| Formula | Symmetry | System | Method | Remark | Result |
|---|---|---|---|---|---|
| the gas-phase ligand exchange InF3 + AlI3 → InF2I + AlFI2 | - | - | PBE0-D3(BJ)//ωB97X-D3(BJ) | not checked against measurements | ΔH of reaction at 298 K -124.6 kJ mol⁻¹ |
| a-InGaZnO (In:Ga:Zn = 1:3:2) | - | Ga atom (bonded to 4 O; 2.28 Å from the defect) at interstitial H (charge -1; as H on metal; nearest metals In at 1.7 Å, Zn at 1.9 Å, Ga at 2.3 Å, Ga at 2.9 Å and In at 3.3 Å) | HSE06 on r2SCAN geometries | such values missed their lab check; a learned potential made the glass; usually not the lowest form at this charge | ⁷¹Ga quadrupole coupling constant (C_Q) 22.2 MHz |
| a free-standing (101) film of 4 cation layers cut from anatase (I41/amd) TiO2 | - | at +2% biaxial strain, bare | LDA on r2SCAN+rVV10 geometries | not checked against measurements; these methods wrongly put other TiO2 phases below rutile | energy relative to the bulk rutile (P42/mnm) phase without strain 270.4 meV per cation; energy of the equally strained crystal that it was cut from relative to the bulk rutile (P42/mnm) phase without strain 8.8 meV per cation |
| gaseous BHEt2 | - | name: diethylborane | r2SCAN-D4//ωB97X-D3(BJ) | - | IE_ad 9.16 eV |
| H3PO4 attack on a Si(OH)3-NHSi(CH3)3 cluster representing SiCN with Si–N bond rupture in aqueous medium | - | explicit solvation by 3 further H2O, 1 mol dm⁻³ etchant, by an associative mechanism | PBE0-D3(BJ)/SMD//B3LYP-D4 | this method missed its lab check | reactant-complex free energy at 25 °C, referenced to the free reactants -6.3 kJ mol⁻¹; activation free energy from the separated reactants to the first transition state (Si–O bond formation) at 25 °C 11.6 kJ mol⁻¹; G(adduct intermediate) − G(separated reactants) at 25 °C -2.4 kJ mol⁻¹; Gibbs free energy ΔG at 25 °C of the second transition state, in which the Si–N bond breaks and H is transferred, referenced to infinitely separated reactants 15.4 kJ mol⁻¹; ΔG of the product complex vs. separated reactants (25 °C) -70.6 kJ mol⁻¹ |
| AlN | P63mc, #186 | ordered alloy formed by replacing 1 out of every 8 Al atoms with Sn, wurtzite, charge-neutral Al7SnN8 supercell, space group P3m1, uniaxial tension along [0001], other stress components relaxed | RPBE | - | σ_true (tension, ε = 11.2%) 24.5 GPa; σ_true (tension, ε = 11.9%) 24.1 GPa |
| gas-phase dissociative ionization e⁻ + SiH2=NH → SiH2 + NH⁺ + 2 e⁻ | - | parent molecule: silanimine | B2GP-PLYP-D3(BJ)//ωB97X-D3(BJ) | not checked against measurements; a ground state's spin is unsure | thermochemical reaction threshold ΔE(0 K) 18.19 eV |
| surface reaction CH2NH_ads → CH2_ads + NH_ads on Al3Ta(110), Al termination | - | - | r2SCAN+rVV10//rev-vdW-DF2 | not checked against measurements | reaction energy E_rxn, non-interacting separate adsorbates -0.95 eV |
| InGaZnO4 quenched into the amorphous state at 3 K ps⁻¹ | - | O atom (bonded to 2 In, 1 Ga and 1 Zn; 2.66 Å from the defect) at interstitial H (charge +1; as a hydroxyl; nearest metals Zn at 2.4 Å, Zn at 2.4 Å, In at 2.6 Å, Zn at 2.7 Å and In at 2.9 Å) | HSE06 on r2SCAN geometries | such values missed their lab check; a learned potential made the glass | oxygen-17 quadrupolar coupling C_Q -2.70 MHz |
| an N vacancy in a stack of amorphous HfO2 and amorphous SiO2 between TiN(001) electrodes with 1.7 more O per nm² | - | in the electrode's outer plane at interface 1 (with the amorphous HfO2), at a site bonded to 5 Ti, 8.6×10¹³ per cm² | HSE06 hybrid DFT | one site in one model; only its sign was checked against measurements | electron Schottky barrier shift (positive if the effective work function rises) -0.08 eV |
| Al3N4Y | Cm, #8 | Zr on the Al site, atomically ordered alloy, substitution at the 2a Wyckoff site, 4 neighbouring N atoms, average site–N distance 1.95 Å | r2SCAN meta-GGA | this charge state isn't settled | Zr–N nearest-neighbour bond length for charge 0 2.10 Å; magnitude of the Zr displacement from its lattice site for defect charge 0 0.23 Å |
| bare tungsten(110) | - | dichlorobis(cyclopentadienyl)hafnium adsorbed on a full inhibitor layer of bis(dimethylamino)dimethylsilane (bound by SiMe2(NMe2)2 → SiC4H12N* + C2H6N*; 1.3 per nm²), less one molecule per cell,, in-plane cell area 1.48 nm² | transition-state theory on rev-vdW-DF2//r2SCAN+rVV10 | not checked against measurements; with estimated vibrations | Arrhenius activation energy of molecular desorption at 250 °C 1.70 eV; lg(k_des/s⁻¹), molecular desorption, T = 150 °C -1.6; lg(k_des/s⁻¹), molecular desorption, T = 250 °C 2.3; lg(k_des/s⁻¹), molecular desorption, T = 350 °C 5.0 |